First-principles data

Task: estimate the rev-vdW-DF2 result for an ordered monolayer of the silanetriol C12H28O3Si (O-H* + R-Si(OH)3 → O-Si(OH)2R* + H2O, R = dodecyl) on hydroxylated monoclinic ZrO2(-111), with 4.5 bridging OH per nm² (4.51 molecules per nm², 2 per cell) (remark: not checked against measurements; the silanes aren't cross-linked; includes a rearrangement of the surface).
Answer: reaction energy per molecule (from the uncoated surface and the gas, negative if favourable) -1.92 eV and reaction energy per area (from the uncoated surface and the gas, negative if favourable) -8.6 eV/nm²

Task: estimate the optB88-vdW on rev-vdW-DF2 geometries result for an ordered monolayer of the alcohol C12H26O (R-OH → RO* + H*, R = dodecyl, H* on a surface anion) on unmodified RuO₂ (110) surface (3.4 molecules per nm², 2 per cell) (remark: not checked against measurements; r2SCAN+rVV10's magnetism here may be an artefact; without spin, though the layer may be magnetic).
Answer: reaction energy per molecule (from the uncoated surface and the gas, negative if favourable) -3.05 eV

Q: What does r2SCAN+rVV10 on rev-vdW-DF2 geometries give for an ordered monolayer of the thiol C10H5F17S (R-SH → RS* + ½ H2, R = 1H,1H,2H,2H-perfluorodecyl) on bare (111)-oriented nickel surface (2.4 molecules per nm², 1 per cell) (remark: not checked against measurements)?
A: The reaction energy per molecule (from the uncoated surface and the gas, negative if favourable) is -2.66 eV and the work function of the uncoated surface is 5.01 eV.

Q: What does optB88-vdW on rev-vdW-DF2 geometries give for an ordered monolayer of the thiol C11H22S (R-SH → RS* + ½ H2, R = undec-10-enyl) on bare (111)-oriented silver surface (3.97 molecules per nm², 2 per cell) (remark: not checked against measurements; without the metal adatoms that real thiolates bind)?
A: The reaction energy per molecule (from the uncoated surface and the gas, negative if favourable) is -1.88 eV.

Q: What does BEEF-vdW on rev-vdW-DF2 geometries give for an ordered monolayer of the carboxylic acid C11H5F17O2 (R-COOH → RCOO* + ½ H2, R = 1H,1H,2H,2H-perfluorodecyl) on bare Rh(111) (2.68 molecules per nm², 1 per cell) (remark: not checked against measurements)?
A: The reaction energy per molecule (from the uncoated surface and the gas, negative if favourable) is -1.46 eV and the work function of the uncoated surface is 5.36 eV.

Task: estimate the rev-vdW-DF2 result for an ordered monolayer of the amine C18H39N (R-NH2 → RNH2*, R = octadecyl) on bare (111)-oriented gold surface (4.58 molecules per nm², 1 per cell) (remark: not checked against measurements; without the herringbone reconstruction).
Answer: reaction energy per molecule (from the uncoated surface and the gas, negative if favourable) -1.89 eV, reaction energy per area (from the uncoated surface and the gas, negative if favourable) -8.7 eV/nm² and work function of the uncoated surface 5.44 eV

Task: estimate the BEEF-vdW on rev-vdW-DF2 geometries result for an ordered monolayer of the thiol C11H25NS (R-SH → RS* + ½ H2, R = 11-aminoundecyl) on bare TiN(100) (4.48 molecules per nm², 2 per cell) (remark: not checked against measurements).
Answer: reaction energy per molecule (from the uncoated surface and the gas, negative if favourable) -1.72 eV and work function of the uncoated surface 3.14 eV

Q: What does r2SCAN+rVV10 on rev-vdW-DF2 geometries give for an ordered monolayer of the phosphonic acid C11H25O4P (R-PO(OH)2 → RPO3H* + ½ H2, R = 11-hydroxyundecyl) on unmodified NiAl (110) surface (3.46 molecules per nm², 2 per cell) (remark: not checked against measurements)?
A: The reaction energy per molecule (from the uncoated surface and the gas, negative if favourable) is -3.19 eV and the work function of the uncoated surface is 4.87 eV.

Q: What does optB88-vdW on rev-vdW-DF2 geometries give for an ordered monolayer of the thiol C11H24OS (R-SH → RS* + H*, R = 11-hydroxyundecyl, H* on a surface anion) on bare rutile SnO₂(110) (2.33 molecules per nm², 1 per cell) (remark: not checked against measurements; sensitive to the slab's thickness)?
A: The reaction energy per molecule (from the uncoated surface and the gas, negative if favourable) is -3.26 eV.

Q: What does BEEF-vdW on rev-vdW-DF2 geometries give for an ordered monolayer of the silanetriol C2H8O3Si (O-H* + R-Si(OH)3 → O-Si(OH)2R* + H2O, R = ethyl) on 4H-SiC(0001), with one OH on each top Si atom (3.49 molecules per nm², 2 per cell) (remark: not checked against measurements; on the hexagonally stacked one of this polytype's two terraces; the silanes aren't cross-linked)?
A: The reaction energy per molecule (from the uncoated surface and the gas, negative if favourable) is -0.23 eV.

Q: What does optB88-vdW on rev-vdW-DF2 geometries give for an ordered monolayer of the amine C12H27N (R-NH2 → RNH2*, R = dodecyl) on bare (110)-oriented tantalum surface (4.35 molecules per nm², 1 per cell) (remark: not checked against measurements)?
A: The reaction energy per molecule (from the uncoated surface and the gas, negative if favourable) is -2.29 eV.

Q: What does BEEF-vdW on rev-vdW-DF2 geometries give for an ordered monolayer of the alkyne C8H6 (R-C≡CH → RCC* + ½ H2, R = phenyl) on bare (100)-oriented copper surface (5.26 molecules per nm², 2 per cell) (remark: not checked against measurements)?
A: The reaction energy per molecule (from the uncoated surface and the gas, negative if favourable) is -0.56 eV and the work function of the uncoated surface is 4.74 eV.